Simulation summary

Li2PNbS6 (R3), +2% uniaxial strain along [1-100], other dimensions held by PBE+D3(BJ) => mean nearest-neighbour distance 2.174 Å, minimum first-shell distance around Li 2.402 Å, longest Li–X distance (X = first-shell neighbor) 2.444 Å
GeSe₂ (No. 122), +4.5% strain applied along the [001] axis by DFT-LDA (remark: doubtful: it relaxed to a cell whose proportions differ from the given one's by over 8%) => E_strained − E_unstrained 2.546 meV per atom, uniaxial stress (+ tensile, − compressive) 0.889 GPa
antifluorite Li₂S, biaxially strained by +2% in the (001) plane, cell otherwise fixed by HSE06@PBE => theoretical lowest direct band-gap energy E_dir 5.143 eV
Zr₅HfN₆ (No. 12), +1% strain applied along the [010] axis by DFT (PBEsol) => D(E) averaged from about 0.4 eV below to about 0.4 eV above EF 0.319 states/eV per atom, E_strained − E_unstrained 1.248 meV per atom, uniaxial stress (+ tensile, − compressive) 3.606 GPa
AgLiF₄ (No. 14), +4.5% strain applied along the [100] axis by r2SCAN meta-GGA => E_strained − E_unstrained 4.601 meV per atom, uniaxial stress (+ tensile, − compressive) 2.575 GPa
BiScO3 (P4mm), at 12 GPa by DFT (PBEsol) => min. optical phonon freq. at Γ (imag. as negative) -97.06 cm^-1
CrPCl, 2D slab, uniaxial strain εyy = +3%, y in-plane and ⊥ shortest lattice vector by r2SCAN meta-GGA => net magnetization 0.7 μB/atom
ZnCa₃Se₄ (No. 221) by DFT (PBEsol) => formation energy -1.6 eV per atom
Nb₃Zr₃CN₅ (No. 8) by r2SCAN meta-GGA => D(E) averaged from about 0.4 eV below to about 0.4 eV above EF 0.340 states/eV per atom
GaSb, -0.8% strain applied along the [001] axis by PET-OMat-S (machine-learned potential) => mean atomic volume 30 Å3/atom
PbSe, 2D slab, biaxial strain ε∥ = +4.8% by HSE06@PBE => theoretical bandgap energy 1.9 eV
VSn₂ScO₆ (No. 123) by PET-OMat-S (machine-learned potential) => mean atomic volume 13 Å3/atom
Zn₅STe₄ (No. 160) by HSE06 hybrid DFT => theoretical bandgap energy 1.5 eV
InNa₃F₆ (No. 14) by HSE06 hybrid DFT => theoretical lowest direct band-gap energy E_dir 7.546 eV
InAlO3 (P63/mmc), +1% biaxial strain in the (0001) plane by DFT (PBEsol) => length of lattice vector a 3.287 Å, unit-cell parameter c 11.79 Å, density 5.713 g/cm3, mean nearest-neighbour distance 1.941 Å, minimum first-shell distance around O 1.876 Å, longest O–X distance (X = first-shell neighbor) 1.898 Å
cubic HfO₂ (No. 225) by GW (G0W0@PBE) => theoretical bandgap energy 5.2 eV; vs experimental value: HfO2 (monoclinic, P21/c): band gap = 5.7 eV
NbHfC₂ (No. 123), (100) biaxial strain, ε = -1.6% by DFT (PBE) => min. optical phonon freq. at Γ (imag. as negative) 190.6 cm^-1
Sn₂CdMgO₆ (No. 146), +1.5% strain applied along the [0001] axis by PET-OMAD-S+D3(BJ) (machine-learned potential) => mean atomic volume 12 Å3/atom
ReHfS₂Se₂, 2D slab by DFT (PBEsol) => mean nearest-neighbour distance 2.450 Å, distance between the outermost atomic planes 3.306 Å, length of lattice vector a 3.318 Å, length of lattice vector b 5.824 Å, ⟨d⟩ from the Hf site to its 6 NNs 2.569 Å
Hf₂N (No. 136), (001) biaxial strain, ε = +2.4% by SevenNet-l3i5 (machine-learned potential) => min. optical phonon freq. at Γ (imag. as negative) 30.55 cm^-1
SnSiO₄ (No. 4), -0.75% strain applied along the [001] axis by DFT (PBE) => E_strained − E_unstrained 0.098 meV per atom, uniaxial stress (+ tensile, − compressive) -0.163 GPa
cubic ZrO2 (Fm-3m) by rigid-ion Morse (force field) => Debye temperature from elastic constants 761.5 K
hexagonal MnTe by PBE+rVV10L (remark: doubtful) => D(E) averaged from about 0.2 eV below to about 0.2 eV above EF 0.173 states/eV per atom
In₃GaO₆ (No. 146) by DFT (PBE) => formation energy -1.6 eV per atom